Calculated properties

Formula & Symmetry & Method & Remark & Result \\
\hline
C11H14Cl3NO3 & P21 & r2SCAN+rVV10 & - & average C Bader charge 0.25 e; average H Bader charge 0.19 e; average O Bader charge -1.24 e; average N Bader charge -1.18 e; average Cl Bader charge -0.19 e \\
C$_{15}$H$_{13}$N$_{3}$O$_{2}$ & P$\bar{1}$ & r2SCAN+rVV10 shifted to the HSE06 gap & - & lowest photon energy with direct absorption coefficient α$_{dir}$ ≥ 1 μm⁻¹ 4.14 eV; calculated absorption onset energy minus bandgap 0.15 eV; lowest photon energy with direct absorption coefficient α$_{dir}$ ≥ 10 μm⁻¹ 4.26 eV; coefficient of direct absorption for 589 nm light 0.00 per μm; limiting efficiency of a 0.5-micrometre-thick solar cell based on the direct absorption spectrum 0.0 % \\
Ti$_{2}$AuAl$_{2}$ & P4/mbm & r2SCAN meta-GGA & metallic, and in good metals electrons carry most of the heat & B/G 1.48; longitudinal acoustic velocity 5.89 km s⁻¹; v$_{t}$ 3.51 km s⁻¹; Debye velocity 3.88 km s⁻¹; Debye temperature T$_{D}$ 453 K; amorphous limit of the lattice thermal conductivity 1.1 W/mK \\
LaAuZn$_{2}$Ga & Imm2 & r2SCAN meta-GGA & - & Zn 3d electron count per atom (filled states) 10; centre of gravity of the occupied Zn 3d states with respect to the Fermi energy -7.34 eV; Ga 4s electron count per atom (filled states) 1.4; centre of gravity of the occupied Ga 4s states with respect to the Fermi energy -6.48 eV; Ga 4p electron count per atom (filled states) 2.9; centre of gravity of the occupied Ga 4p states with respect to the Fermi energy -2.40 eV \\
Ag$_{2}$GaSn & P2$_{1}$/m & r2SCAN meta-GGA & - & average Bader volume of Ag 19.7 Å³; average Bader volume of Ga 17.5 Å³; average Bader volume of Sn 24.2 Å³ \\
TlLaCu$_{2}$F$_{8}$ & I422 & r2SCAN meta-GGA & - & enthalpy of formation -2.7 eV atom⁻¹ \\
C$_{10}$H$_{12}$ClN$_{3}$O$_{3}$S & Cc & r2SCAN+rVV10 & - & average C Bader charge 0.16 e; average H Bader charge 0.23 e; average O Bader charge -1.18 e; average N Bader charge -1.09 e; average S Bader charge 3.17 e; average Cl Bader charge -0.75 e \\
CaTiO(PO$_{4}$) & C2/c & r2SCAN+U & - & maximum integrated spin magnetization within an atomic sphere 0.67 μ_B; energy of the most stable non-altermagnetic spin configuration with respect to the most stable altermagnetic one -0.6 meV per magnetic atom \\
Rb$_{2}$Pt$_{2}$RhS$_{4}$ & Fmmm & r2SCAN+rVV10 & - & DOS(E$_{F}$) (with SOC) 0.13 per eV per atom; SOC-corrected cohesive energy 4.20 eV atom⁻¹ \\
RbAg$_{2}$OsBr$_{8}$ & P$\bar{1}$ & r2SCAN+rVV10 & - & shortest Os–Br bond length 2.45 Å; shortest Ag–Br bond length 2.66 Å; shortest Rb–Br bond length 3.39 Å \\
Y$_{4}$Mg$_{3}$Ni$_{2}$ & P2/m & r2SCAN meta-GGA & - & enthalpy of formation -0.2 eV atom⁻¹ \\
Ca3IrO6 & P21/c & r2SCAN meta-GGA & - & second-order elastic constant C$_{44}$ 65.1 GPa; second-order elastic constant C$_{55}$ 48.9 GPa; second-order elastic constant C$_{66}$ 74.5 GPa; second-order elastic constant C$_{15}$ -1.7 GPa; second-order elastic constant C$_{25}$ 15.1 GPa; second-order elastic constant C$_{35}$ -15.1 GPa \\